Simulation summary

| crystal | system | theory | remark | mean bond length of Sr [Å] | shortest bond of Sr [Å] | effective coordination number of Sr | largest displacement of Sr from its ideal site [Å] | mean bond length of Ti [Å] | shortest bond of Ti [Å] |
|---|---|---|---|---|---|---|---|---|---|
| Ruddlesden-Popper phase Sr2TiO4 | space group I4/mmm, zero stress | r²SCAN+rVV10 | not checked against measurements | 2.661 | 2.466 | 8.7 | 0.04 | 1.952 | 1.938 |